Calculated properties

ωB97M-V/SMD//B3LYP-D4 predicts that Si-Si bond cleavage in Si(SiH3)(OH)2-SiH3 (a cluster model of silicon) by HF in aqueous solution (explicit solvation +1 H₂O, etchant 1 mol·L⁻¹, associative alternative to the lowest path located) (remark: this method missed its lab check) has an effective activation Gibbs energy at 25 °C (maximum rise above the lowest preceding minimum, reactants included) of 94.6 kJ mol⁻¹. PBE0-D3(BJ)/SMD//B3LYP-D4 gives the breaking of the Si-Ge bond in a cluster model of SiGe, SiH(GeH3)(SiH3)-GeH3, on reaction with OH⁻ in the aqueous phase (3 additional explicit water molecules, 1 M etchant, associative mechanism) (remark: this method missed its lab check; ωB97M-V's barriers for Ge and SiGe are far above those from measured etch rates) an effective activation Gibbs energy at 25 °C (maximum rise above the lowest preceding minimum, reactants included) of 56.6 kJ mol⁻¹ and a lg(k/s⁻¹) per bond from Eyring theory at 25 °C and c(etchant) = 1 mol/L of 2.9. DLPNO-CCSD(T)/CBS//B3LYP-D4 plus ωB97M-V/SMD solvation gives the aqueous cleavage of the Si-H bond of Si(OSiH3)(SiH3)2-H (a cluster model of silicon's native oxide) by acid hydrolysis with H3O⁺ (3 additional explicit waters, etchant concentration 1 mol/L, associative mechanism, alternative to the lowest-energy path located) (remark: this method missed its lab check; a structure keeps a stray imaginary mode; probably too high, as the hydronium must stay beside the bond) an effective activation Gibbs energy at 25 °C (maximum rise above the lowest preceding minimum, reactants included) of 139.0 kJ mol⁻¹. ωB97M-V/C-PCM//B3LYP-D4 gives the aqueous cleavage of the Ga-O bond of Ga(OH)2(H2O)-OSn(OH)3 (a cluster model of an oxide of In, Ga, Zn or Sn, such as IGZO or ITO) by H2O2 (keeping its O-O bond) (explicit solvation by 3 further H2O, 1 mol dm⁻³ etchant, direct mechanism involving no adduct, as an alternative to the lowest route found) (remark: this method missed its lab check; the metal has fewer neighbors than in many solids, so may react far more easily than its film; the metal may hold too few waters; ωB97M-V's barriers on metals are below measured ones; forms with a further bridge, which can be much lower, were left out) an effective activation Gibbs energy at 25 °C (maximum rise above the lowest preceding minimum, reactants included) of 60.0 kJ mol⁻¹. r²SCAN-D4/SMD//B3LYP-D4 predicts that the aqueous cleavage of the Si-Si bond of SiF-Si at a corner of a ten-atom cage cut from silicon and capped with H, as on a (111) face (a cluster model of silicon) by HF with H3O⁺ (3 extra explicit H2O, [preassociated etchant] = 1 M, associative alternative to the lowest-energy path found) (remark: this method missed its lab check; rough, as a constrained structure stands in for a saddle) has an effective activation Gibbs energy at 25 °C (maximum rise above the lowest preceding minimum, reactants included) of 131.9 kJ mol⁻¹. LC-ωPBE-D3(BJ)/SMD//B3LYP-D4 predicts that the aqueous cleavage of the Si-H bond of SiH2(GeH3)-H (a cluster model of SiGe) by HF with H3O⁺ (3 further explicit waters, etchant at 1 mol/L, its parts already together, direct path with no adduct) (remark: this method missed its lab check) has an effective activation Gibbs energy at 25 °C (maximum rise above the lowest preceding minimum, reactants included) of 99.7 kJ mol⁻¹ and a log10 of the pseudo-first-order Eyring rate constant per bond in s⁻¹ at 25 °C and 1 mol/L preassociated etchant of -4.7. LC-ωPBE-D3(BJ)/SMD//B3LYP-D4 gives the aqueous cleavage of the Si-O bond of Si(C6H5)(OH)2-OSiH3 (a cluster model of a low-k film or a silane's monolayer) by water (3 further explicit waters, in pure water, an alternative to the lowest path found, associative path) (remark: this method missed its lab check) an effective activation Gibbs energy at 25 °C (maximum rise above the lowest preceding minimum, reactants included) of 83.7 kJ mol⁻¹. ωB97M-V/C-PCM//B3LYP-D4 predicts that acid hydrolysis of the Si–O bond in SiF3-OAl(OH)2(H2O) (aluminum silicate cluster model) with H3O⁺ in aqueous solution (3 additional explicit water molecules, 1 M etchant, associative mechanism) (remark: this method missed its lab check; the metal has fewer neighbors than in many solids, so may react far more easily than its film; the metal may hold too few waters; forms with a further bridge, which can be much lower, were left out) has an effective activation Gibbs energy at 25 °C (maximum rise above the lowest preceding minimum, reactants included) of 46.5 kJ mol⁻¹ and a lg(k/s⁻¹) per bond from Eyring theory at 25 °C and c(etchant) = 1 mol/L of 4.7. r²SCAN-D4/SMD//B3LYP-D4 predicts that the aqueous cleavage of the Si-Si bond of SiH-Si at a corner of a ten-atom cage cut from silicon and capped with H, as on a (111) face (a cluster model of silicon) by acid hydrolysis with H3O⁺ (3 further explicit waters, etchant at 1 mol/L, direct path with no adduct) (remark: this method missed its lab check; probably too high, as the hydronium must stay beside the bond) has an effective activation Gibbs energy at 25 °C (maximum rise above the lowest preceding minimum, reactants included) of 190.9 kJ mol⁻¹ and a lg(k/s⁻¹) per bond from Eyring theory at 25 °C and c(etchant) = 1 mol/L of -20.6. r²SCAN-D4/SMD//B3LYP-D4 predicts that the reaction in which OH⁻ cleaves the B–O bond of the borosilicate glass model fragment B(OH)2-OSi(OH)3 in an aqueous medium (etchant 1 mol dm⁻³, 1 additional explicit solvent water, associative mechanism) (remark: this method missed its lab check; with so few waters the barrier may be far off) has an effective activation Gibbs energy at 25 °C (maximum rise above the lowest preceding minimum, reactants included) of 46.4 kJ mol⁻¹ and a lg(k/s⁻¹) per bond from Eyring theory at 25 °C and c(etchant) = 1 mol/L of 4.7. PBE0-D3(BJ)/SMD//B3LYP-D4 gives the aqueous cleavage of the Si-N bond of Si(NHSiH3)(OH)2-NHSiH3 (a cluster model of silicon nitride) by HO2⁻ (keeping its O-O bond) (3 further explicit waters, etchant at 1 mol/L, associative path) (remark: this method missed its lab check; ωB97M-V's Si-N barriers are far below those from measured etch rates) an effective activation Gibbs energy at 25 °C (maximum rise above the lowest preceding minimum, reactants included) of 61.2 kJ mol⁻¹ and a lg(k/s⁻¹) per bond from Eyring theory at 25 °C and c(etchant) = 1 mol/L of 2.1. r²SCAN-D4/SMD//B3LYP-D4 predicts that the Si(SiH3)3-H + H2O2 reaction (aqueous Si-H oxidation, cluster model of Si) (with 3 more explicit water molecules and 1 mol dm⁻³ etchant, oxidation in more than one step, not the most favourable route found) (remark: this method missed its lab check) has an effective activation Gibbs energy at 25 °C (maximum rise above the lowest preceding minimum, reactants included) of 112.8 kJ mol⁻¹. ωB97M-V/C-PCM//B3LYP-D4 predicts that the cleavage of the Si-N bond in SiF3-N(SiH3)2 (a Si3N4 model cluster) by aqueous F⁻ (6 additional explicit water molecules, 1 M etchant, associative mechanism) (remark: this method missed its lab check; ωB97M-V's Si-N barriers are far below those from measured etch rates) has an effective activation Gibbs energy at 25 °C (maximum rise above the lowest preceding minimum, reactants included) of 44.6 kJ mol⁻¹ and a lg(k/s⁻¹) per bond from Eyring theory at 25 °C and c(etchant) = 1 mol/L of 5.0. r²SCAN-D4/SMD//B3LYP-D4 gives the aqueous GeH2(SiH3)-SiH3 + HF reaction (Ge–Si cleavage, SiGe cluster model) (reactants plus 2 explicit H2O, etchant conc. 1 M, direct non-adduct route) (remark: this method missed its lab check; ωB97M-V's barriers for Ge and SiGe are far above those from measured etch rates) an effective activation Gibbs energy at 25 °C (maximum rise above the lowest preceding minimum, reactants included) of 181.9 kJ mol⁻¹ and a lg(k/s⁻¹) per bond from Eyring theory at 25 °C and c(etchant) = 1 mol/L of -19.1. ωB97M-V/C-PCM//B3LYP-D4 predicts that Ge–Ge bond oxidation in GeH(OH)2-GeH3 (a germanium cluster model) by H2SO5 in aqueous solution (3 further explicit H2O molecules, [etchant] 1 M, preassociated, alternative path, multistep oxidation pathway) (remark: this method missed its lab check; probably too high, as this functional overestimates saddles with a long O-O bond; ωB97M-V's barriers for Ge and SiGe are far above those from measured etch rates) has an effective activation Gibbs energy at 25 °C (maximum rise above the lowest preceding minimum, reactants included) of 108.2 kJ mol⁻¹. ωB97M-V/SMD//B3LYP-D4 gives the aqueous cleavage of the Si-Ge bond of Si(GeH3)3-GeH3 (a cluster model of SiGe) by HF with H3O⁺ (3 further explicit waters, etchant at 1 mol/L, its parts already together, direct path with no adduct) (remark: this method missed its lab check; ωB97M-V's barriers for Ge and SiGe are far above those from measured etch rates) an effective activation Gibbs energy at 25 °C (maximum rise above the lowest preceding minimum, reactants included) of 143.3 kJ mol⁻¹ and a log10 of the pseudo-first-order Eyring rate constant per bond in s⁻¹ at 25 °C and 1 mol/L preassociated etchant of -12.3. DLPNO-CCSD(T)/CBS//B3LYP-D4 plus ωB97M-V/SMD solvation predicts that breaking of the Si-O bond of Si(OH)3-OH by the OH⁻ anion in aqueous medium (etchant 1 mol dm⁻³, 1 additional explicit solvent water, associative mechanism) (remark: this method missed its lab check; with so few waters the barrier may be far off) has an effective activation Gibbs energy at 25 °C (maximum rise above the lowest preceding minimum, reactants included) of 51.3 kJ mol⁻¹ and a lg(k/s⁻¹) per bond from Eyring theory at 25 °C and c(etchant) = 1 mol/L of 3.8. PBE0-D3(BJ)/SMD//B3LYP-D4 predicts that the Si-O bond hydrolysis of Si(OH)3-OH with NH3 assistance in aqueous medium (3 additional explicit water molecules, 1 M etchant, associative mechanism) (remark: this method missed its lab check) has an effective activation Gibbs energy at 25 °C (maximum rise above the lowest preceding minimum, reactants included) of 64.4 kJ mol⁻¹ and a lg(k/s⁻¹) per bond from Eyring theory at 25 °C and c(etchant) = 1 mol/L of 1.5. ωB97M-V/C-PCM//B3LYP-D4 gives the aqueous cleavage of the Si-Si bond of SiHF-Si on an edge of a ten-atom cage cut from silicon and capped with H, as on a (100) face (a cluster model of silicon) by acid hydrolysis with H3O⁺ (3 further explicit waters, etchant at 1 mol/L, a second alternative to the lowest path found, associative path) (remark: this method missed its lab check; rough, as a constrained structure stands in for a saddle; probably too high, as the hydronium must stay beside the bond) an effective activation Gibbs energy at 25 °C (maximum rise above the lowest preceding minimum, reactants included) of 186.6 kJ mol⁻¹. PBE0-D3(BJ)/SMD//B3LYP-D4 predicts that the oxidation of the Si–Ge bond in Si(GeH3)2(OH)-GeH3 (a cluster model of SiGe) by aqueous H2O2 in the presence of NH3 (3 extra explicit H2O, preassociated etchant at 1 mol/L, multistep oxidation) (remark: this method missed its lab check; ωB97M-V's barriers for Ge and SiGe are far above those from measured etch rates) has an effective activation Gibbs energy at 25 °C (maximum rise above the lowest preceding minimum, reactants included) of 71.7 kJ mol⁻¹ and a log10 of the pseudo-first-order Eyring rate constant per bond in s⁻¹ at 25 °C and 1 mol/L preassociated etchant of 0.2. ωB97M-V/SMD//B3LYP-D4 gives the attack of aqueous F⁻, accompanied by NH4⁺, on SiCN (modeled by the Si(CH2SiH3)(OH)2-NHSiH3 cluster) with rupture of the Si–N bond (with 3 extra water molecules treated explicitly, 1 mol L⁻¹ preassembled etchant, via an associative pathway) (remark: this method missed its lab check; ωB97M-V's Si-N barriers are far below those from measured etch rates) an effective activation Gibbs energy at 25 °C (maximum rise above the lowest preceding minimum, reactants included) of 51.5 kJ mol⁻¹ and a log10 of the pseudo-first-order Eyring rate constant per bond in s⁻¹ at 25 °C and 1 mol/L preassociated etchant of 3.8. PBE0-D3(BJ)/SMD//B3LYP-D4 gives the breaking of the Hf-O bond in a cluster model of HfO2, Hf(OH)3-OHf(OH)3, on reaction with OH⁻ in the aqueous phase (1 M etchant, +6 explicit H2O, hydrolytic cleavage) (remark: this method missed its lab check; the metal has fewer neighbors than in many solids, so may react far more easily than its film; the metal may hold too few waters; ωB97M-V's barriers on metals are below measured ones; forms with a further bridge, which can be much lower, were left out) an effective activation Gibbs energy at 25 °C (maximum rise above the lowest preceding minimum, reactants included) of 50.2 kJ mol⁻¹ and a lg(k/s⁻¹) per bond from Eyring theory at 25 °C and c(etchant) = 1 mol/L of 4.0. LC-ωPBE-D3(BJ)/SMD//B3LYP-D4 gives the aqueous cleavage of the Si-Si bond of SiF3-SiH2F (a cluster model of silicon) by F⁻ (3 further explicit waters, etchant at 1 mol/L, an alternative to the lowest path found, associative path) (remark: this method missed its lab check; rough, as a constrained structure stands in for a saddle) an effective activation Gibbs energy at 25 °C (maximum rise above the lowest preceding minimum, reactants included) of 96.3 kJ mol⁻¹. PBE0-D3(BJ)/SMD//B3LYP-D4 predicts that aqueous Si–N bond hydrolysis in the silicon nitride model cluster Si(NHSiH3)3-NH2 with assistance from H2PO4⁻ (3 additional explicit waters, etchant concentration 1 mol/L, associative mechanism, alternative to the lowest-energy path located) (remark: this method missed its lab check; ωB97M-V's Si-N barriers are far below those from measured etch rates) has an effective activation Gibbs energy at 25 °C (maximum rise above the lowest preceding minimum, reactants included) of 52.4 kJ mol⁻¹.